Formula, Symmetry, Case, Method, Remark, Result
"interstitial metal atom, Ti, in organosilicate low-k dielectric (SiCOH) with [CH3]/[Si] = 2/3", -, mean over the most stable site of each cell, DD-PBE0 on r2SCAN geometries, not checked against measurements; the glass is a bond-switching model, (+2/+1) charge transition level above the VBM 5.61 eV
C-type Y2O3, -, "Al–Si complex (Al_Y–Si_Y), charge-state-specific ground-state geometry", HSE06 hybrid DFT, its two charges lie on unlike sites or axes; not checked against measurements, (+1/−1) charge transition level above the VBM 4.82 eV; pressure coefficient of the (+1/-1) transition level relative to the valence band maximum 54 meV/GPa; d[EC − ε(+1/-1)]/dP -25 meV/GPa
ordered Hf0.5Zr0.5O2, "Cmmm, no. 65", Mn interstitial (Mn_i), DD-RSH-CAM, a lower state may be missing; less sure for a partly filled d or f shell; a charge may not be stable; this method missed its lab check, (−1/−3) charge transition level above the VBM 6.34 eV; (−1/−3) charge transition level below the CBM 0.18 eV
monoclinic HfO2, -, "Si–Si complex (Si_Hf–Si_Hf), charge-state-specific ground-state geometry", HSE06 hybrid DFT, not checked against measurements, (0/−2) charge transition level above the VBM 4.83 eV; pressure coefficient of the (0/-2) transition level relative to the valence band maximum 25 meV/GPa; d[EC − ε(0/-2)]/dP -25 meV/GPa
sapphire (Al2O3), -, "Ca–Si complex (Ca_Al–Si_Al), charge-state-specific ground-state geometry", DD-r2SCAN, its two charges lie on unlike sites or axes; not checked against measurements, (0/−2) charge transition level above the VBM 8.73 eV; pressure coefficient of the (0/-2) transition level relative to the valence band maximum 41 meV/GPa; d[EC − ε(0/-2)]/dP 9 meV/GPa
rhombohedral YOF, "R-3m, no. 166", Pd interstitial (Pd_i), r2SCAN with HSE06 band edges, a lower state may be missing; less sure for a partly filled d or f shell; an unsure finite-size correction; the host's gap may be too narrow, (+3/+2) charge transition level above the VBM 1.43 eV; (+3/+2) charge transition level below the CBM 5.21 eV
monoclinic ZrO2, "P21/c, no. 14", "Ga dopant on a Zr site (Ga_Zr), μ_tot(q = +1) = 2 μB, μ_tot(q = 0) = 1 μB, q = +1 in a metastable atomic configuration", HISS, the same atoms are lower as another defect; the host itself traps this carrier about as well; this method missed its lab check, (+1/0) charge transition level above the VBM 0.91 eV; donor ionization energy (+1/0) 5.22 eV
wurtzite BeO, -, "B–Li complex (B_Be–Li_Be), charge-state-specific ground-state geometry", HSE06 hybrid DFT, not checked against measurements, (+1/0) charge transition level above the VBM 0.32 eV; pressure coefficient of the (+1/0) transition level relative to the valence band maximum -7 meV/GPa; d[EC − ε(+1/0)]/dP 57 meV/GPa
wurtzite AlN, -, "As dopant on an Al site (As_Al), net spin moment: 0 μB for charge +2, 1 μB for charge +1", r2SCAN meta-GGA, one charge is never the lowest (negative U); this method missed its lab check, (+2/+1) charge transition level above the VBM 2.84 eV; (+2/+1) charge transition level below the CBM 2.06 eV
c-Si, -, "S–Se complex (S_Si–Se_Si), net spin moment: 0 μB for charge +2, 1 μB for charge +1", HSE06 hybrid DFT, -, (+2/+1) charge transition level above the VBM 0.78 eV; (+2/+1) charge transition level below the CBM 0.36 eV
ferroelectric LiNbO3, "R3c, no. 161", Re dopant on a Nb site (Re_Nb), HSE06 hybrid DFT, "spin-orbit coupling matters here, and is left out; less sure for a partly filled d or f shell; the carriers may be the host's own; a charge may not be stable; the host's gap is unsure", (−1/−4) charge transition level above the VBM 4.80 eV; (−1/−4) charge transition level below the CBM 0.33 eV
La_i in a-SiCN:H ([H] = 39 at.%), -, mean over the most stable site of each cell, r2SCAN meta-GGA, not checked against measurements; the glass is a bond-switching model, (+3/+1) charge transition level above the VBM 0.38 eV
ordered Mg0.5Zn0.5Se, "P-4m2, no. 115", "P interstitial (P_i), ordered phase of the alloy", r2SCAN+rVV10 with HSE06 band edges, a lower state may be missing; the guest may have taken a host atom's site; an unsure finite-size correction; the host's gap may be too narrow, (+3/+1) charge transition level above the VBM 0.35 eV; (+3/+1) charge transition level below the CBM 2.59 eV
α-Ge, -, "B–N complex (B_Ge–N_Ge), net spin moment: 0 μB for charge 0, 1 μB for charge -1", DD-r2SCAN, the pair isn't bound at some charges, acceptor ionization energy (0/−1) 0.48 eV; (0/−1) charge transition level below the CBM 0.22 eV
interstitial Ti in amorphous HfO2, -, mean over the most stable site of each cell, HSE06 on r2SCAN geometries, not checked against measurements; a learned potential made the glass, (+4/+3) charge transition level above the VBM 3.34 eV
interstitial Rh in amorphous MgSiO3, -, mean over the most stable site of each cell, PBEsol on r2SCAN geometries, not checked against measurements; a learned potential made the glass; this method may prefer other sites, (+3/+1) charge transition level above the VBM 0.98 eV; (+1/−1) charge transition level above the VBM 2.27 eV